VCrIrSi (F-43m), (110) surface, 4.1 Å film | r2SCAN+SOC (remark: doubtful) | near-Fermi-level density of states (DOS, window half-width ≈ 0.2 eV) 0.605 states/eV per atom | largest single-site spin moment (m_max) 3.109 Bohr magnetons | largest orbital moment magnitude on any atom 0.040 Bohr magnetons
Cu2NiTi (P4/nmm) | HSE06 | computed E_gap 0.00 eV
moganite (SiO2) (C2/c), Br substituting for O (site 1 of 3), 1 in 24 | DD-RSH-CAM | computed energy gap between occupied and unoccupied states 5.218 eV | M_tot per cell 1 Bohr magnetons | largest single-site spin moment (m_max) 0.138 Bohr magnetons
Ca2BaPSb (P4mm) | r²SCAN | modulus of rigidity (Hill average) 11.71 GPa | modulus of elasticity (Hill average) 30.86 GPa | elastic tensor component C11 60.84 GPa | elastic tensor component C12 12.69 GPa | elastic tensor component C13 22.69 GPa | elastic tensor component C33 28.62 GPa
Al5Ti4 (I4/mmm), (110)-oriented surface, 6.1 Å thick layer | SevenNet-0 (machine-learned potential) | surface energy γ 1.62 J/m^2
ordered Hf0.5Zr0.5O2 (I4_1md), Sb-on-Hf substitution (Sb_Hf), site fraction 1/4 | SCAN+rVV10 | computed max. energy gap near E_F 2.295 eV | computed energy gap between occupied and unoccupied states 0.396 eV
K2ZnGe2O6 (C2221) | PBEsol | computed max. energy gap near E_F 2.917 eV | computed energy gap between occupied and unoccupied states 2.917 eV
Ga7P2As5 (I-4m2), Sb-on-As substitution (Sb_As) (site 3 of 3), site fraction 1/10 | r2SCAN+D3(BJ)-ATM | substitution energy 0.77 eV
tetragonal SiS2 (I-42d), Li substituting for Si, 1 in 8 | r2SCAN+rVV10 | M_tot per cell 1 Bohr magnetons | largest single-site spin moment (m_max) 0.323 Bohr magnetons
Sr5CaZn6 (C2/m), La substituting for Sr (site 3 of 3), 1 in 15 | r2SCAN+SOC | near-Fermi-level density of states (DOS, window half-width ≈ 0.4 eV) 0.675 states/eV per atom
SrTiF6 (Fm-3m), V substituting for Ti, 1 in 4 | r²SCAN | M_tot per cell 1 Bohr magnetons | largest single-site spin moment (m_max) 0.998 Bohr magnetons
ordered La4SbSe2.5S0.5 (Fmmm), close dopant pair | HSE06 | near-Fermi-level density of states (DOS, window half-width ≈ 0.4 eV) 0.455 states/eV per atom
InAl3P3As (Pmm2), neutral Al vacancy (site 3 of 3), 32-atom cell | PBEsol+SOC (remark: doubtful: the moment doesn't fit the electron count, so bands are partly filled on this k-mesh) | M_tot per cell 1.363 Bohr magnetons | largest single-site spin moment (m_max) 0.197 Bohr magnetons | largest orbital moment magnitude on any atom 0.001 Bohr magnetons
AgTi2 (I4/mmm), (101)-oriented surface, 8.4 Å thick layer | LDA | near-Fermi-level density of states (DOS, window half-width ≈ 0.2 eV) 1.273 states/eV per atom
MgBeZn2Te4 (P3m1), (11-20) surface, 6.4 Å film | r²SCAN | valence band maximum below the vacuum level 5.78 eV
InYSe2 (R3m), (11-20)-oriented surface, 6.1 Å thick layer | HISS (remark: doubtful: it includes the strain energy of another functional's geometry) | surface energy γ 0.58 J/m^2